Formula; Symmetry; System; Functional; Remark; Electron affinity [eV]
LiBi3O4At2; Amm2; (110) surface, 4.0 Å film; HSE06 hybrid DFT; -; 2.9
ordered In₀.₅GaAl₀.₅O₃ (110) surface; C2/c; 13.0 Å film; r2SCAN meta-GGA; -; 4.4
Pb₃SnSe₄ (010) surface; C2/m; 10.7 Å film; TASK; -; 3.5
Ag₃AuSe₂ (10-10) surface; R32; 4.2 Å film; HSE06 hybrid DFT; -; 3.5
ZrSnSe4; P21/m; sheet, 2 layers; r2SCAN+D3(BJ); -; 5.3
KLiS; P4/nmm; (100) surface, 8.5 Å film; DFT-LDA; -; 2.0
IrAsTe (010) surface; Pca2₁; 6.2 Å film; r2SCAN+D3(BJ); -; 4.3
YAlN₂ (010) surface; Pna2₁; 10.5 Å film; HSE06 hybrid DFT; -; 1.5
GeO₂ (100) surface; C2/m; 13.7 Å film; SCAN+rVV10; -; 5.9
InNiO₃ (11-20) surface; R3c; 7.8 Å film; DFT (PBEsol); -; 5.8
RhPSe; P213; (001) surface, 11.6 Å film; HSE12; -; 4.7
BaCa₂Br₆ (11-20) surface; P-31m; 3.7 Å film; HSE06 hybrid DFT; -; 2.3
GaS; C2/m; sheet, 2 layers; r2SCAN+D3(BJ); -; 3.5
Ag₂CdGeSe₃Te (010) surface; Cm; 16.8 Å film; HISS; -; 4.6
LiAlP2S6; -; Te substituting for P in a sheet, 1 in 8; HSE06 hybrid DFT; -; 4.9
Bi3Sb3S4Te5; P1; sheet, 1 layer; r2SCAN+D3(BJ); doubtful; 4.2